First-principles data

With PBEsol on HSE06 geometries, we obtain for the hafnium–fluorine complex (HfGe–FO) in alpha-quartz germanium oxide (charge 0, spin 1/2, about C1 symmetry, nucleus: O with 2 Ge at 1.74 to 1.77 Å, 1.77 Å from the atom with the most spin, the lower in isotropic coupling's size of 2 such) (remark: this charge is never the stable one) a Fermi contact hyperfine coupling a_iso of ¹⁷O of -63.1 MHz, a ¹⁷O dipolar hyperfine coupling T (A∥ = a_iso + 2T) of -10.6 MHz, an e²qQ/h for ¹⁷O of -7.51 MHz and an atomic spin population (Voronoi partitioning) of 0.069 electrons.
With PBEsol on HSE06 geometries, we obtain for Li on Ga's site next to Zr on Ga's site in beta-Ga2O3 (space group C2/m) (charge +1, spin 1, on the Ga site with 4 O at a mean 1.84 Å and the Ga site with 6 O at a mean 2.00 Å, about C1 symmetry, nucleus: O with 1 Li at 1.95 Å and 2 Ga at 2.01 to 2.02 Å, with the most spin) a Fermi contact hyperfine coupling a_iso of ¹⁷O of -12.2 MHz, a ¹⁷O dipolar hyperfine coupling T (A∥ = a_iso + 2T) of -48.1 MHz, an e²qQ/h for ¹⁷O of -9.07 MHz and an atomic spin population (Voronoi partitioning) of 0.691 electrons.
Calculations on the niobium–nitrogen complex (NbZr–NO) in monoclinic zirconium oxide (space group P21/c) (charge +1, spin 1/2, on the O site with 3 Zr at a mean 2.09 Å, about C1 symmetry, nucleus: O with 3 Zr at 2.06 to 2.15 Å, 2.82 Å from the atom with the most spin) with DD-PBE0 on HSE06 geometries (remark: this charge is never the stable one) yield a Fermi contact hyperfine coupling a_iso of ¹⁷O of -4.95 MHz, a ¹⁷O dipolar hyperfine coupling T (A∥ = a_iso + 2T) of -3.89 MHz, an e²qQ/h for ¹⁷O of 0.59 MHz and an atomic spin population (Voronoi partitioning) of 0.023 electrons.
Calculations on a technetium dopant on an aluminum site (TcAl) in alpha-aluminium oxide (charge 0, spin 1, about C1 symmetry, nucleus: O with 3 Al at 1.82 to 1.96 Å and 1 Tc at 2.04 Å, 2.04 Å from the atom with the most spin) with HSE06 yield a Fermi contact hyperfine coupling a_iso of ¹⁷O of -1.60 MHz, a ¹⁷O dipolar hyperfine coupling T (A∥ = a_iso + 2T) of -3.37 MHz, an e²qQ/h for ¹⁷O of 2.57 MHz, an asymmetry parameter of the electric-field-gradient (EFG) tensor of 0.74, an atomic spin population (Voronoi partitioning) of 0.043 electrons and a p-orbital spin population in the atom's PAW sphere of 0.017 electrons.
Calculations on Lu on Hf's site next to W on Hf's site in monoclinic HfO2 (space group P21/c) (charge 0, spin 1/2, about C1 symmetry, nucleus: O with 1 W at 1.92 Å, 1 Hf at 2.10 Å and 1 Lu at 2.32 Å, 1.92 Å from the atom with the most spin) with DD-PBE0 on HSE06 geometries yield a Fermi contact hyperfine coupling a_iso of ¹⁷O of 0.56 MHz, a ¹⁷O dipolar hyperfine coupling T (A∥ = a_iso + 2T) of -7.07 MHz, an e²qQ/h for ¹⁷O of -3.00 MHz and an atomic spin population (Voronoi partitioning) of 0.042 electrons.
With r2SCAN on HSE06 geometries, we obtain for the nitrogen–nitrogen complex (NO–NO) in ordered Hf0.5Zr0.5O2 (space group Pc) (polar orthorhombic phase, Hf and Zr in alternate (001) planes, charge +3, spin 1/2, on the O site with 2 Hf and 1 Zr at a mean 2.11 Å and the O site with 2 Hf and 2 Zr at a mean 2.19 Å, about C1 symmetry, nucleus: O with 2 Zr at 1.97 to 2.15 Å and 1 Hf at 2.09 Å, 3.07 Å from the atom with the most spin) (remark: in a test radical the isotropic part was over 25% off the all-electron value) a Fermi contact hyperfine coupling a_iso of ¹⁷O of -3.76 MHz and a ¹⁷O dipolar hyperfine coupling T (A∥ = a_iso + 2T) of -4.36 MHz.
With HSE06, we obtain for the sulfur–aluminum complex (SO–AlSi) in alpha-quartz silicon(IV) oxide (charge 0, spin 1/2, about C1 symmetry, nucleus: O with 1 Si at 1.59 Å and 1 Al at 1.71 Å, 2.85 Å from the atom with the most spin) a Fermi contact hyperfine coupling a_iso of ¹⁷O of -13.0 MHz, a ¹⁷O dipolar hyperfine coupling T (A∥ = a_iso + 2T) of -7.43 MHz, an e²qQ/h for ¹⁷O of -3.38 MHz, an asymmetry parameter of the electric-field-gradient (EFG) tensor of 0.20, an atomic spin population (Voronoi partitioning) of 0.043 electrons and an integrated s spin density inside the atomic PAW sphere of 0.002 electrons.
With PBEsol on HSE06 geometries, we obtain for the titanium–aluminum complex (TiHf–AlSi) in zircon-type hafnium(IV) silicate (charge +1, spin 1, about C1 symmetry, nucleus: O with 1 Al at 1.80 Å and 2 Hf at 2.20 to 2.36 Å, with the most spin) a Fermi contact hyperfine coupling a_iso of ¹⁷O of -9.10 MHz, a ¹⁷O dipolar hyperfine coupling T (A∥ = a_iso + 2T) of -36.2 MHz, an e²qQ/h for ¹⁷O of -7.02 MHz and an atomic spin population (Voronoi partitioning) of 0.496 electrons.
With r2SCAN on HSE06 geometries, we obtain for the titanium–nitrogen complex (TiMg–NO) in MgO (magnesium monoxide) (charge 0, spin 1/2, about C4v symmetry, nucleus: O with 5 Mg at 2.09 to 2.14 Å and 1 Ti at 2.13 Å, 2.13 Å from the atom with the most spin, mean of 4 alike) (remark: in a test radical the isotropic part was over 25% off the all-electron value) a Fermi contact hyperfine coupling a_iso of ¹⁷O of -2.54 MHz and a ¹⁷O dipolar hyperfine coupling T (A∥ = a_iso + 2T) of -3.72 MHz.